Computed values

Pb$_{3}$CdS$_{4}$ (Imm2) by HSE06 -> theoretical widest gap near the Fermi level 1.502 eV, theoretical gap between filled and empty levels 1.502 eV
In5N2P3 (Cm), (010) surface, 3.9 Å film by HISS -> electron affinity 3.45 eV